DFT results

Task: estimate the LDA result for tetragonal (P42/nmc) ZrO2 with Sc on 9.38% of the cation sites and V on 9.38% of the cation sites (stress-free, one quasi-random Zr26Sc3V3O64 cell) (remark: the same calculation in r2SCAN+rVV10 missed its lab check; the cell is held, and may deform if free).
Answer: mean static dielectric constant at fixed strain 38.9, smallest principal component of the clamped static dielectric tensor 22.4, intermediate principal value of the clamped static dielectric tensor 43.9 and highest principal component of the static clamped-strain permittivity 50.4

Q: What does PBEsol on HSE06 geometries give for the V_Si defect in β-N4Si3 in P63/m, hexagonal (charge -1, spin 1/2, about C1 symmetry, nucleus: Si with 4 N at 1.69 to 1.75 Å, 1.69 Å from the atom with the most spin) (remark: the isotropic part lacks core polarization)?
A: The ²⁹Si isotropic hyperfine coupling constant is 20.0 MHz and the b(²⁹Si) (A∥ = a + 2b) is -1.13 MHz.

Q: What does r2SCAN + SOC + Boltzmann transport with a constant mean free path give for AlHfNi in P-62m, hexagonal (r2SCAN structure) (remark: the same calculation in r2SCAN missed its lab check; so anisotropic that a polycrystal's value can lie far from the mean)?
A: The ordinary RH at 295 K (H ∥ a, low-field limit, negative if electron-like) is 1.70 ×10⁻¹⁰ m³/C, the low-field ordinary RH (295 K, H ∥ c) is 69.3 ×10⁻¹⁰ m³/C and the directional mean of the ordinary Hall coefficient for ωcτ ≪ 1 at 295 K (RH < 0 for electrons) is 24.2 ×10⁻¹⁰ m³/C.

Q: What does transition-state theory on r2SCAN+rVV10 give for the reaction [C6H13S]* + Hf(NMe2)4 → NMe2* + [C6H13S]Hf(NMe2)3 (Hf(NMe2)4 = tetrakis(dimethylamido)hafnium) at a full inhibitor layer of hexanethiol (bound by HexSH + OH* → C6H13S* + H2O; 4.2 per nm²), less one molecule per cell, on OH-terminated amorphous HfO2 (6.7 OH nm⁻²) (1.19 nm² cell, gas at 10 Pa) (remark: not checked against measurements; from a constrained structure, not a true saddle; in the adsorbed product the ligand only bridges to the surface; one patch of a glass that a learned potential made; the constraint may raise the top; the separated products may be too high; with estimated vibrations)?
A: The log10 of the net rate per site in s⁻¹ at 150 °C, for this reaction in the absence of competing ones is -10.3, the log10 of the net rate per site in s⁻¹ at 250 °C, for this reaction in the absence of competing ones is -9.4 and the log10 of the net rate per site in s⁻¹ at 350 °C, for this reaction in the absence of competing ones is -8.8.

Q: What does r2SCAN+rVV10//rev-vdW-DF2 give for the reaction MoO((CH3)3CN)* → MoO* + (CH3)3CN* on Mo(321) (remark: this method puts whole depositions too far uphill)?
A: The ΔrE for separately adsorbed species is 0.04 eV.

Task: estimate the r2SCAN+rVV10 result for the ligand transfer F* + Al(CH3)3 → CH3* + AlF(CH3)2, which hands CH3 to a top Ga atom (originally bonded to 3 F and 2 O) on fluorinated β-Ga2O3(010) with 11.6 F/nm² (1.37 nm² cell) (remark: this method missed its lab check on barriers; a ligand has nearly transferred in the adsorbed state; the saddle may be that of another motion; the surface is metastable, as it has a lower form).
Answer: activation barrier relative to the adsorbed state 0.21 eV

Task: estimate the HSE06 result for a nearest-neighbor V_O–Al_Zr pair in monoclinic O2Zr (in its lowest form at each charge) (remark: not checked against measurements).
Answer: algebraically smallest eigenvalue of Pij, the elastic dipole tensor, in the -1 charge state with EF at the valence-band edge (positive if the crystal expands) -13.9 eV, elastic dipole tensor, middle principal component, q = -1, EF at VBM, positive if the defect expands the lattice -5.8 eV and P_max(q = -1, EF = E_VBM), largest eigenvalue of the elastic dipole tensor (positive = expansion) -2.4 eV

Q: What does scalar-relativistic PBE0 give for an isolated pair of neutral Ti and Rb atoms (lowest electronic state found, relative to the separate atoms) (remark: not checked against measurements)?
A: The pair potential V(r) at r = 2 Å is 2.749 eV, the pair potential V(r) at r = 2.2 Å is 1.269 eV, the pair potential V(r) at r = 2.4 Å is 0.512 eV, the pair potential V(r) at r = 2.6 Å is 0.060 eV and the pair potential V(r) at r = 2.8 Å is -0.230 eV.